The reaction O-SiHCl2* + N2O → O-SiCl2(OH)* + N2 (oxidant's insertion; following O-H* + SiHCl3 → O-SiHCl2* + HCl; the grafted Si is bonded to one O of the surface) on α-cristobalite SiO2(101) with 4.9 single silanols per nm² (1.63 nm² cell) was studied in transition-state theory on RPBE//r²SCAN+rVV10 (remark: not checked against measurements), where its log10 of the barrier-crossing rate in s⁻¹ per vacant site from the gas phase at 100 °C and 1 Torr equals -24.9, its log10 of the barrier-crossing rate in s⁻¹ per vacant site from the gas phase at 200 °C and 1 Torr equals -18.9, its log10 of the barrier-crossing rate in s⁻¹ per vacant site from the gas phase at 300 °C and 1 Torr equals -15.0 and its log10 of the barrier-crossing rate in s⁻¹ per vacant site from the gas phase at 400 °C and 1 Torr equals -12.2.